DFT results

Task: estimate the LDA result for MoW2Si6 (100) (C2/m, no. 12) (11.8 Å slab) (remark: doubtful: it includes the strain energy of another functional's geometry).
Answer: specific surface energy 2.94 J/m2

Q: What does PBE+D3(BJ) give for the (11-20) surface of La2GaAlO6 (R-3) (5.4 Å film)?
A: The E_vac − E_VBM is 5.86 eV.

Q: What does PBEsol give for a (001) slab of NiSi (nickel monosilicide) (Pmmn, no. 59) (14.0 Å slab)?
A: The DOS within ~0.2 eV of E_F is 0.392 states/eV per atom.

Q: What does LDA give for the (001) surface of RhSn (P213) (10.2 Å film)?
A: The ⟨d_NN⟩ is 2.621 Å, the slab thickness d between the centres of the outermost atoms is 8.573 Å and the shortest nearest-neighbor distance is 2.580 Å.

Task: estimate the PET-OMat-S (machine-learned potential) result for In2Pt10AsP (Pmmm, no. 47).
Answer: bulk modulus 190 GPa

Task: estimate the r²SCAN result for Al4PSbAs2 (Pm, no. 6).
Answer: computed band-gap energy 1.00 eV

Task: estimate the PBEsol result for a neutral V_Zn center (next to 3 Se and 1 Te) in Zn3SSeTe (P3m1, no. 156) (+0.75% biaxial epitaxial strain on (0001) (ordered-phase indexing), 24-atom simulation cell, elemental phases as reference) (remark: doubtful: it includes the strain energy of another functional's geometry).
Answer: E_form 2.68 eV

Q: What does LAK give for a neutral P_i center in AlGa2N2P (Cm, no. 8) (supercell of 24 atoms)?
A: The computed largest gap near E_F is 0.502 eV and the computed electronic gap between occupied and empty levels is 0.000 eV.

Task: estimate the PBEsol result for the (110) surface of L10 NiCu (P4/mmm) (10.5 Å film) (remark: doubtful).
Answer: DOS within ~0.2 eV of E_F 1.378 states/eV per atom

Task: estimate the r2SCAN+rVV10 result for GeSiN2O (010) (Cm, no. 8) (4.5 Å slab).
Answer: E_vac − E_VBM 6.53 eV

Q: What does r²SCAN give for an O_H center in epsilon-zirconium(II) hydride (I4/mmm, no. 139) (1/32 substitution)?
A: The DOS within ~0.4 eV of E_F is 0.264 states/eV per atom.

Q: What does PBE give for TiCoLi2O4 (010) (C2/m, no. 12) (5.9 Å slab) (remark: doubtful)?
A: The specific surface energy is 1.09 J/m2.